{"compound": "monoclinic HfO2", "space_group": "P21/c", "system": "magnesium replacing hafnium neighboring titanium replacing hafnium (Mg_Hf–Ti_Hf), M_tot = 0 μ_B at q = 0, M_tot = 1 μ_B at q = -1, metastable state at q = -1", "method": "DD-r2SCAN", "remark": "one charge is never the lowest (negative U); such values missed their lab check", "E_em for electron capture at q = 0 (vertical, if radiative) [eV]": 1.37, "vertical optical transition energy for electron ionization at q = -1 [eV]": 3.70}
{"compound": "zinc-blende GaAs", "space_group": "F-43m", "system": "gallium antisite on the arsenic site neighboring an arsenic vacancy (Ga_As–V_As), M_tot = 1 μ_B at q = 0, M_tot = 0 μ_B at q = -1, metastable state at q = -1", "method": "HSE06", "remark": "such energies were too low in their lab check", "E_em for electron capture at q = 0 (vertical, if radiative) [eV]": 0.54, "vertical optical transition energy for electron ionization at q = -1 [eV]": 0.97, "vertical emission energy for recombination of a valence band hole with the defect in charge state -1 [eV]": 0.38, "vertical valence-band-to-defect transition energy, initial charge 0 [eV]": 0.81}